Compound	Case	Method	Magnetisation integrated within the SiCl group's atomic spheres at t = 9.71 fs [Bohr magnetons]	Magnetisation integrated within the SiCl group's atomic spheres at t = 20.17 fs [Bohr magnetons]	Magnetisation integrated within the SiCl group's atomic spheres at t = 33.78 fs [Bohr magnetons]	Magnetisation integrated within the SiCl group's atomic spheres at t = 49.14 fs [Bohr magnetons]	Magnetisation integrated within the SiCl group's atomic spheres at t = 68.94 fs [Bohr magnetons]	Magnetisation integrated within the SiCl group's atomic spheres at t = 93.14 fs [Bohr magnetons]
H-passivated Si(100)-2×1 (one H on every dimer atom) after H-to-Cl exchange at an areal density of 5.1 nm⁻²	recoil ejection of SiCl from the surface, T = 0 K, supercell area 1.18 nm², one trajectory following a 9.554 eV outward normal recoil of the whole SiCl species, with its Si atom 1.93 Å deeper than the topmost atom and 3 Si–Si bonds to the surface	r2SCAN molecular dynamics	0.00	0.00	0.00	0.00	0.02	0.00